[r2SCAN meta-GGA] amorphous In-Ga-Zn-O (In:Ga:Zn = 1:2:1), Zn atom (bonded to 4 O; to 5 O without the defect; 3.05 Å from the defect) at interstitial H (charge -1; as a hydroxyl; nearest metals Ga at 2.4 Å, In at 2.5 Å, Ga at 2.8 Å, Ga at 2.9 Å and In at 3.0 Å) (remark: not checked against measurements; a learned potential made the glass; it may ionize in a larger cell; metals trap two of the electrons, and in HSE06 such forms are almost never as stable as charge +1; includes a lasting rearrangement of the glass; without the cell's charged background, about 0.2 eV higher per unit of positive charge; with the core hole its sign may differ): Zn 1s binding energy shift in the initial-state approximation, relative to the Zn mean in the pristine film = 0.41 eV, Zn 1s binding energy shift in the initial-state approximation, relative to the same atom without the defect = 0.29 eV
[r2SCAN meta-GGA] amorphous In-Ga-Zn-O (In:Ga:Zn = 4:2:3), O atom (bonded to 2 In, 1 Ga and 1 Zn; 3.47 Å from the defect) at interstitial H (charge -1; as a hydroxyl; nearest metals In at 2.6 Å, In at 2.7 Å, In at 2.8 Å, In at 2.8 Å and Zn at 3.1 Å) (remark: such values missed their lab check; a learned potential made the glass; it may ionize in a larger cell; metals trap two of the electrons, and in HSE06 such forms are almost never as stable as charge +1; includes a lasting rearrangement of the glass): oxygen-17 quadrupolar coupling C_Q = -2.18 MHz, asymmetry parameter η of the electric field gradient tensor = 0.67
[scalar-relativistic r2SCAN] an isolated pair of neutral Mg and Mo atoms, lowest electronic state found: highest occupied one-electron energy level at an internuclear separation of 1.8 Å = -3.38 eV, highest occupied one-electron energy level at an internuclear separation of 2 Å = -3.03 eV, highest occupied one-electron energy level at an internuclear separation of 2.2 Å = -3.70 eV, highest occupied one-electron energy level at an internuclear separation of 2.4 Å = -3.80 eV, highest occupied one-electron energy level at an internuclear separation of 2.6 Å = -3.91 eV, highest occupied one-electron energy level at an internuclear separation of 2.8 Å = -4.01 eV
[r2SCAN molecular dynamics] HCl-modified H-Si(111) (originally one H on each top Si, 0.9 HCl/nm² added), recoil ejection of Cl from the surface, T = 0 K, cell area A = 1.15 nm², E_recoil = 4.902 eV, outward and ⊥ surface, Cl bound to 1 surface Si, height −0.15 Å relative to the topmost atom, single trajectory: force pulling the Cl atom back toward the surface at 10.28 fs = 2.59 eV/Å, force pulling the Cl atom back toward the surface at 22.81 fs = 2.23 eV/Å, force pulling the Cl atom back toward the surface at 38.21 fs = 1.69 eV/Å, force pulling the Cl atom back toward the surface at 55.81 fs = 0.94 eV/Å, force pulling the Cl atom back toward the surface at 80.01 fs = 0.35 eV/Å
[r2SCAN meta-GGA] H_i near the interface of Si₀.₅Ge₀.₅ pseudomorphically grown on Si(001), 4.2-Å depth in Si₀.₅Ge₀.₅ relative to interface 1, 2 Si first neighbours at q = +1 versus 1 at q = -1 (remark: one site in one model; the same calculation in HSE06 missed its lab check): effective U for charge state 0 = -0.25 eV
[optB88-vdW//rev-vdW-DF2] Langmuir–Hinshelwood reaction between MoO₂(NH₂)Br* and H* giving MoO₂(NH₂)* and HBr* on Mo/N-terminated beta-Mo₂N(001) (remark: this method puts whole depositions too far uphill): reaction energy for separately adsorbed reactants and products = 2.38 eV
[r2SCAN+rVV10] shorted capacitor of polar (Pca21) Hf0.5Zr0.5O2 (001) on W(110) and under Mo(110), 8 cation planes thick, ordered alloy, bcc W and bcc Mo strained to fit the film, abrupt single-domain model, polarization counted from cubic fluorite, polarized toward the top interface, at the interface that the polarization points toward (remark: not checked against measurements; the film reconstructed here): areal density of Zr(film)–Mo(electrode) contacts = 13.9 per nm², min. contact length (film Zr to electrode Mo) = 2.79 Å, ⟨d⟩ of Zr(film)–Mo(electrode) contacts = 3.18 Å
[r2SCAN+rVV10] a free-standing (101) film of 8 cation layers cut from polar orthorhombic (Pca21) HfO2, polar axis c, with 1 × (O replaced by N on the positive face and H⁺ added on the negative face) per 36 Å² cell (remark: not checked against measurements): surface energy σ (mean of both faces, relative to the crystal and free NH3 and H2O at 0 K) = 2.36 J/m^2, relative energy (references: monoclinic P21/c bulk, free NH₃ and free H₂O, 0 K) = 713.7 meV per cation, energy of the parent bulk crystal relative to the bulk monoclinic (P21/c) phase = 44.8 meV per cation, surface charge-pair formation energy E_f with respect to the clean film (per pair, NH₃ in, H₂O out, favorable if negative) = -0.063 eV
[transition-state theory on rev-vdW-DF2//r2SCAN+rVV10] bare Cu(111), reaction Hf(OtBu)4 → C16H35HfO4* + H* (by C-H scission; Hf(OtBu)4 = tetrakis(tert-butoxo)hafnium) at a full inhibitor layer of aniline (bound by aniline → C6H6N* + ½ H2; 5.4 per nm²), less one molecule per cell,, 1.48 nm² cell, gas at 10 Pa (remark: not checked against measurements; assumes that the H is carried off; with estimated vibrations): log10(net TOF / s⁻¹) at 150 °C, without competing reactions = -35.0, log10(net TOF / s⁻¹) at 250 °C, without competing reactions = -29.4, log10(net TOF / s⁻¹) at 350 °C, without competing reactions = -25.5
[LC-ωPBE-D3(BJ)/SMD//B3LYP-D4] breaking of the silicon–silicon bond in SiH(GeH₃)(SiH₃)-SiH₃ (a molecular model of SiGe) by the F⁻ ion in water, extra explicit waters: 3, etchant: 1 M, mechanism: associative (remark: this method missed its lab check): G_rel of the reactant complex (RC) at 25 °C, with the infinitely separated reactants set to zero = 37.2 kJ mol⁻¹, ΔG‡(TS1) vs. separated reactants (Si–F formation, 25 °C) = 67.2 kJ mol⁻¹, G(first intermediate, adduct) − G(separated reactants) at 25 °C = 63.6 kJ mol⁻¹, Gibbs free energy change at 25 °C from the separated reactants to the second intermediate, with the bond broken and a new group bonded to the central atom = 129.0 kJ mol⁻¹, relative Gibbs energy of TS3 at 25 °C (Si-O bond formation and H transfer, separated reactants = 0) = 131.9 kJ mol⁻¹, ΔG_PC relative to isolated reactants (T = 25 °C) = 5.0 kJ mol⁻¹
[B2GP-PLYP-D3(BJ)//ωB97X-D3(BJ)] gas-phase dipolar dissociation e⁻ + FeI₂(CO) → FeI₂⁻ + CO⁺ + e⁻ (remark: not checked against measurements): thermodynamic energy threshold E_thr at 0 K = 12.13 eV
[rev-vdW-DF2] NO adsorbed on Ru(10-11) (remark: this method missed its lab check): E_ads (negative if bound) = -3.06 eV, formation energy taking NH₃(g), H₂O(g) and H₂(g) as reference states = 1.16 eV
[r2SCAN+rVV10] clean W(110), inhibitor layer of hexanethiol (bound by HexSH → C6H13S* + ½ H2), slab cell with a surface area of 1.48 nm² (remark: this method missed its lab check on layers' densities and losses): coverage at saturation, defined by site exhaustion or by further molecules gaining over 2.0 eV less than the first = 6.1 molecules per nm²
[ωB97M-V/SMD//B3LYP-D4 with no outer waters] aqueous-phase complex formation equilibrium [Ga(H₂O)₆]³⁺ + NCS⁻ ⇄ [Ga(NCS)(H₂O)₅]²⁺ + H₂O, ligand, in any protonation state: thiocyanate (remark: this method missed its lab check; the method's mean absolute error on like measurements is 8.1 log units): log K for binding at 25 °C = 9.0, ΔG° of reaction at 25 °C = -51.3 kJ mol⁻¹
[r2SCAN meta-GGA] InGaZnO₄ in a low-density amorphous state at 4.75 g/cm³, In atom (bonded to 5 O; 2.60 Å from the defect) at interstitial H (charge +1; as a hydroxyl; nearest metals In at 2.6 Å, In at 2.6 Å, Zn at 3.7 Å, Zn at 3.7 Å and Zn at 3.8 Å) (remark: such values missed their lab check, which had only other elements; a learned potential made the glass; the sign means little, as η is near 1): ¹¹⁵In nuclear quadrupole coupling constant (C_Q) = -184 MHz, asymmetry parameter η of the electric field gradient tensor = 0.90
[r2SCAN+rVV10] Sr-doped tetragonal (P42/nmc) Hf₀.₅Zr₀.₅O₂ with Sr on 3.12% of cation sites and compensating vacancies on 1.56% of O sites, lattice-matched to the polar phase's (111) plane under -2% biaxial strain, own minimum-energy orientation, cation disorder from a single Zr₁₆Hf₁₅SrO₆₃ SQS (remark: the tetragonal cell is distorted, and is tetragonal only on average): calculated density = 8.148 g/cm^3, effective polar phonon frequency = 269 cm-1
[a collision-limit estimate on PBE0-D3(BJ)] the gas-phase reaction W(OEt)5 → W(OEt)4 + OEt (remark: not checked against measurements): log10 of the upper limit to the high-pressure-limit rate constant (s⁻¹) at 200 °C = -14.1, log10 of the upper limit to the high-pressure-limit rate constant (s⁻¹) at 300 °C = -8.2, log10 of the upper limit to the high-pressure-limit rate constant (s⁻¹) at 400 °C = -4.0
[HSE06 on r2SCAN geometries] amorphous In-Ga-Zn-O (In:Ga:Zn = 1:3:6), Zn atom (neighbours O at 1.89, 1.95 and 2.00 Å; H at 1.67 Å; nearest metal Zn at 3.01 Å; 1.67 Å from the defect) at an O vacancy holding one H (charge 0; as H on metal; the missing O was bonded to 1 In, 2 Ga and 1 Zn; nearest metals Ga at 1.7 Å, Ga at 1.9 Å, Zn at 1.9 Å, In at 2.6 Å and Ga at 3.2 Å) (remark: a learned potential made the glass; this form is never the stable one in HSE06): atomic s spin population ρ_s in the PAW sphere = 0.008 electrons, p-projected spin density integrated over the atomic PAW sphere = 0.013 electrons, local d spin magnetization in the PAW sphere = 0.012 electrons
[HSE06 on r2SCAN geometries] InAs (F-43m) with 6.25% of the In atoms replaced by Mg (1.1×10²¹ cm⁻³), non-SOC calculation, ordered array of charge-neutral dopants, undoped r2SCAN+rVV10 cell parameters (remark: not checked against measurements): energy of the VBM above the Fermi level for the undoped host at the same hole concentration, assuming rigid bands = 0.295 eV, D(E_F) for rigid bands of the pure host at matched hole density = 6e+21 per eV per cm³
[r2SCAN+rVV10//rev-vdW-DF2] the reaction CNH* → NH* + C* on Al-terminated Al3Ta(110) (remark: the same calculation in rev-vdW-DF2 missed its lab check): transition-state energy relative to the adsorbed reactant = 0.82 eV
[r2SCAN meta-GGA] NbC [Fm3̄m, No. 225], vacancy-mediated ruthenium diffusion, C-substitutional, in a pair with V_C, rich limits at Δμ_i = 0 or zero vacancy formation energy, whichever is reached first, without other compounds (remark: this method missed its lab check; diffusion in real samples may be far faster): Q with thermal equilibrium vacancies (Nb-rich limit) = 2.45 eV, Q with thermal equilibrium vacancies (C-rich limit) = 2.51 eV
[ωB97M-V//r2SCAN+rVV10] SiOCH, modeled as methylated amorphous SiO₂ with 2.8 Si-CH₃ and 1.4 OH per nm², reaction O-H* + Si3H8 → O-SiH(SiH3)2* + H2, slab cell with a surface area of 1.45 nm² (remark: not checked against measurements; one patch of a glass that a learned potential made; the slab may have a lower form): ΔE_rxn (separated reactants → adsorbed products) = -1.08 eV, ΔE_r for non-interacting reactants going to non-interacting products = -1.02 eV, by-product desorption energy = 0.07 eV
[RPBE] YNi₄B [P6/mmm, No. 191] (remark: not checked against measurements): squared Drude plasma frequency (ħω_p)² along a = 6.84 eV², square of the intraband plasma energy along the c axis = 21.0 eV²
[r2SCAN ΔSCF on HSE06 geometries] SiO2 on relaxed Si0.25Ge0.75(001), mean line of the regular Si atoms inside the amorphous SiO2 in a stack (remark: one small model of the interface; the alloy is an ordered stand-in; includes this model's interface dipole): Si 2p XPS binding energy from the valence-band edge of Si₀.₂₅Ge₀.₇₅, calibrated with one measured peak = 104.09 eV
[rev-vdW-DF2] AlI3 adsorbed on Al/Ni-terminated NiAl(110) precovered with 12.8 Al per nm², 0.94 nm² cell: net Bader charge of the adsorbate = -0.92 e, work-function difference between the surface with and without the adsorbate = 0.44 eV, upper end of the adsorbate's harmonic vibrational spectrum = 302 cm-1
[ωB97M-V//r2SCAN+rVV10] adsorbed COS on β-Si₃N₄(0001) with surface densities of 6.0 nm⁻² NH₂ and 6.0 nm⁻² NH, non-dissociative adsorption, θ = 0.67 nm⁻² (remark: not checked against measurements): adsorption energy E_ads (negative = exothermic) = -0.28 eV
[ωB97M-V//ωB97X-D3(BJ)] gas-phase dissociation GeH(SiH3)⁺ (rearranged) → GeH⁺ + SiH3 (remark: not checked against measurements): dissociation energy D_0 = 2.20 eV
[PBEsol ΔSCF on r2SCAN+rVV10 geometries] hydroxylated anatase TiO2(001), with 4.7 terminal OH per nm², C atom (in C2H5Zn; bonded to 3 H and C) of the adsorbed product of the step O-H* + ZnEt2 → O-ZnEt* + C2H6, coverage 0.78 per nm² (remark: not checked against measurements; the real surface's full reconstruction is left out; the product may have lower forms): core-level C 1s binding-energy shift (relative to C bonded to 3 H and C in gaseous ZnEt2) = -0.77 eV
[HSE06 hybrid DFT] Si₄O₅N₂/Si(001) interface, Si dangling bond (backed by three Si, a centre of the Pb family) near the interface, d_int = 0.9 Å (in Si, from interface #1) (remark: one site in one model; one charge is only metastable; this method failed its lab check): vertical (Franck–Condon) transition level from charge state +1 to 0, above E_V of Si = -0.03 eV, relaxation energy after the vertical transition from charge +1 to 0 = 0.13 eV, vertical (Franck–Condon) transition level from charge state 0 to +1, above E_V of Si = -0.16 eV, relaxation energy after the vertical transition from charge 0 to +1 = 0.01 eV, ΔQ (+1/0) = 0.8 amu^½ Å
[r2SCAN+rVV10//rev-vdW-DF2] elementary step SiF* + H* → HF* + Si* on Mo₃Si(110) with Si termination (remark: the same calculation in rev-vdW-DF2 missed its lab check): activation barrier with respect to the separately adsorbed reactants = 1.96 eV
[r2SCAN-D4//rev-vdW-DF2] solid Zn(C4H11NO)(acac)2 (C4H11NO has SMILES CN(C)CCO), molecular crystal, space group P1̄, Z = 2 in the primitive cell (remark: the same calculation in rev-vdW-DF2 missed its lab check on differences between like compounds): electronic energy change on sublimation (no vibrational terms) = 141.4 kJ mol⁻¹, ΔH_subl at 298 K (est., static energy less 2RT) = 136.4 kJ mol⁻¹, static sublimation energy (D4 dispersion term only) = 72.1 kJ mol⁻¹
[RPBE//rev-vdW-DF2] CH₃C(O)₂CHC(CH)O* + O* → CH₃C(O)₂CHC(C)O* + OH* on Mo(110) (remark: not checked against measurements): reaction energy for separately adsorbed reactants and products = 0.83 eV